PBEsol gives the band of the O-H stretch of weakly hydrogen-bonded OH bonded to Si (the lower in wavenumber of 2 such; one mode per cell) at the reacting site after the step Mg-O-H* + HfCl4 → Mg-O-HfCl3* + HCl (earlier: MgCp2 binds at O-H and loses Cp as CpH, then H2O replaces the grafted group's Cp with OH, releasing CpH) on hydroxylated α-cristobalite SiO₂(101) (single silanols, 4.9 OH/nm²) (cell covering 1.6 square nanometres) (remark: not checked against measurements; the product may have lower forms; rough, from few k-points) a total in-plane IR intensity per cell (both components added) of 380 km/mol.